Calculated properties

TASK predicts that a germanium dangling bond with two Si back-bonds and one Ge back-bond near the SiO$_{2}$/Si$_{0.5}$Ge$_{0.5}$(001) interface, Si$_{0.5}$Ge$_{0.5}$ relaxed (distance from interface 2 into the Si$_{0.5}$Ge$_{0.5}$: 0.6 Å) (remark: one site in one model; shallow levels aren't counted) has a stable charge state at the VBM of Si$_{0.5}$Ge$_{0.5}$ of 0.00 e and a most stable defect charge when the Fermi energy is at the bottom of the Si$_{0.5}$Ge$_{0.5}$ conduction band of -1 e.